{"compound": "step in which adsorbed CHCHCHCHC and adsorbed O react to give adsorbed CCHCHCHC and adsorbed OH on Rh(111)", "method": "optB88-vdW//rev-vdW-DF2", "remark": "the same calculation in rev-vdW-DF2 missed its lab check", "E_TS − E_IS, with the reactants adsorbed separately as the initial state [eV]": 1.42}
{"compound": "the reaction MoHOCl3* + H* → MoOCl3* + H2* on Mo(110)", "method": "optB88-vdW//rev-vdW-DF2", "remark": "the same calculation in rev-vdW-DF2 missed its lab check; only an estimate, as no saddle converged", "E_TS − E_IS, with the reactants adsorbed separately as the initial state [eV]": 0.93}
{"compound": "reaction dmbd* + O* → CH3C(CH)C(CH2)CH3* + OH* on Ru(0001)", "system": "dmbd: 2,3-dimethylbutadiene", "method": "RPBE//rev-vdW-DF2", "E_TS − E_IS, with the reactants adsorbed separately as the initial state [eV]": 1.35}
{"compound": "the reaction CH3OH* + F* → CH3O* + HF* on Ir(111) precovered with 11.6 F per nm²", "system": "1.03 nm² cell", "method": "r²SCAN+rVV10//rev-vdW-DF2", "remark": "the same calculation in rev-vdW-DF2 missed its lab check on clean surfaces' barriers; only an estimate, as no saddle converged", "E_TS − E_IS, with the reactants adsorbed separately as the initial state [eV]": 0.48, "ΔE_TS relative to the clean surface (gas-phase reference for both) [eV]": -1.07}